tetragonal Cl4La3O4Sb (P4mm, no. 99) was studied in r2SCAN+D3, where its average volume per atom equals 19 Å³/atom.

rhombohedral BaCoF6K (R-3m, no. 166) was studied in r2SCAN+U, where its average volume per atom equals 15 Å³/atom.

monoclinic AcBr7Sn2 (P2_1/m, no. 11) was studied in r2SCAN+rVV10, where its heat of formation equals -1.4 eV per atom.

Within DFT (r2SCAN), orthorhombic BaCu2Ge2 (Pnma, no. 62) is found to have a calculated band-gap energy of 0.0 eV.

cubic MoOsReSc (F-43m, no. 216) was studied in DFT (r2SCAN), where its net magnetization equals 0.0 μ_B/atom.

GdPtAs (P-6m2) was studied in DFT (r2SCAN), where its largest site-resolved magnetic moment equals 7.09 μ_B, its saturation magnetic polarisation Js equals 1.35 T, its magnitude of the spin polarisation P at the Fermi energy equals 11 % and its ferromagnetic stabilization energy relative to the lowest competing magnetic order equals 18 meV per magnetic atom.

When AgLa3S7Sn (P63) is measured, the density is 5.158 g/cm³ (hexagonal, X-ray density). hexagonal AgLa3S7Sn (P6_3, no. 173) was studied in r2SCANh, where its calculated minimum direct band gap equals 3.11 eV, its calculated electronic band gap Eg with SOC included equals 2.98 eV, its ρ equals 5.02 g/cc and its formation energy with respect to competing phases equals -22 meV per atom.

triclinic BaFeLaO6Pb (P1, no. 1) was studied in hybrid DFT (HSE06), where its largest site-resolved magnetic moment equals 4.00 μ_B, its saturation magnetic polarisation Js equals 0.00 T and its ferromagnetic stabilization energy relative to the lowest competing magnetic order equals -45 meV per magnetic atom.

rhombohedral O6Rb6TeTl8 (R-3, no. 148) was studied in r2SCAN+rVV10, where its net magnetization equals 0.0 μ_B/atom.

Within hybrid DFT (HSE06), monoclinic rhenium tetrachloride (ReCl4) (C2, no. 5) is found to have a calculated band-gap energy of 2.4 eV.

Within HSEsol, BaLuCuSe3 (Cmcm) is found to have a calculated minimum direct band gap of 1.99 eV, a ρ of 6.94 g/cc and a formation energy with respect to competing phases of -54 meV per atom.

tetragonal BeEuSi (I4_1md, no. 109) was studied in DFT (r2SCAN), where its average volume per atom equals 19 Å³/atom.

Within r2SCAN+rVV10, BiSbTe3 (R3m) is found to have a calculated band-gap energy of 0.5 eV.

Within hybrid DFT (HSE06), orthorhombic CoIrS3 (Pna2_1, no. 33) is found to have a calculated minimum direct band gap of 1.11 eV.

Within HSEsol, hexagonal Cs2I3Rb (P6_3/mcm, no. 193) is found to have a calculated band-gap energy of 4.8 eV.

monoclinic Co5Y4 (C2/m, no. 12) was studied in DFT (PBE), where its net magnetization equals 0.0 μ_B/atom.